PBEsol predicts that rock-salt CdS (space group Fm-3m) (-0.5% uniaxial strain along [111]) (remark: doubtful: the gap is so narrow that the bands may be crossed or inverted) has a calculated band gap of 0.08 eV. Experiment gives unstrained CdS (phase not stated) a band gap of 2.4 eV (bulk crystal).
rev-vdW-DF2 gives ZrSe2 (space group R-3m) (+1.5% biaxial strain in the (0001) plane) a cell volume per atom of 26.7 A^3/atom.
r2SCAN predicts that InAl3P2Sb2 (space group Cm, No. 8) (+1% biaxial strain in the (001) plane) has a cell volume per atom of 26.2 A^3/atom.
r2SCAN gives beryllia (space group F-43m, No. 216) a density of 3.024 g/cm³, a mean nearest-neighbor separation of 1.646 Å, a length of lattice vector a of 3.801 Å and a minimum distance from Be to any other atom of 1.646 Å. Measurements on BeO (alpha, P63mc) find a density of 3.03 g/cm³ (300 K).
LDA gives Sb2Ga2S5Se (space group C2, No. 5) an electron effective mass m* of 0.45 m₀.
r2SCAN predicts that Ni8Sn (space group I4/mmm, No. 139) (-3% biaxial strain in the (001) plane) has a length of lattice vector a of 7.345 Å, a lattice constant c of 3.713 Å, a density of 9.752 g/cm³, a mean nearest-neighbor separation of 2.384 Å, a minimum distance from Ni to its nearest neighbors of 2.333 Å and a maximum first-shell bond length around nickel of 2.582 Å.
r2SCAN predicts that In3GaTe6 (space group R3, No. 146) has a density of 6.212 g/cm³, a mean nearest-neighbor separation of 2.868 Å, a length of lattice vector a of 7.393 Å, a lattice constant c of 19.99 Å and an avg. NN distance at the Te site (4 neighbors) of 2.962 Å.
PBEsol+D3 gives distrontium stannate (space group Pbam, No. 55) an E_form of -2.64 eV/atom.